A neutral O vacancy (VO) (site 3 of 3) in double perovskite La₂LiMoO₆ (pure-element reservoirs, 40-atom supercell) was studied in DFT (r2SCAN), where its E_form equals 5.3 eV.
A neutral Y vacancy (VY) in LaRu₄Y (space group #216) (pure-element reservoirs, 24-atom supercell) was studied in hybrid DFT (HSE06) (remark: doubtful: it includes the strain energy of another functional's geometry), where its E_form equals 3.0 eV.